First-principles data

Formula; Symmetry; Theory; Result
RbAuSe₂; P4/mbm; r2SCAN+rVV10; E_f -0.7 eV per atom
CsAuO₂; Cmcm; r2SCAN+rVV10; "volumetric mass density 6.35 g/cc; decomposition energy (negative if stable) -78 meV atom⁻¹; cohesive energy 3.48 eV per atom"
LaRhAs; I4₁md; r2SCAN+rVV10; magnetic moment 0.0 μ_B/atom
Cs₁₀Cu₉Br₆Cl₁₄; Immm; DFT-r2SCAN; cell volume per atom 32 Å³ per atom
NpPd₂Ge₂; P2₁/m; DFT-r2SCAN; "largest atom-resolved magnetic moment 3.85 μ_B; magnetization 0.00 T; magnitude of the spin polarisation of the Fermi-level density of states 0.0 %; energy of the lowest non-ferromagnetic order relative to the ferromagnetic state -16 meV per magnetic atom"
SrPbLu2O6; P21; DFT-r2SCAN; magnetic moment 0.0 μ_B/atom
CsAlMo₂O₈; P3̄; DFT-r2SCAN; magnetic moment 0.0 μ_B/atom
Ag₂SnTe₃; Imm2; DFT-r2SCAN; cell volume per atom 34 Å³ per atom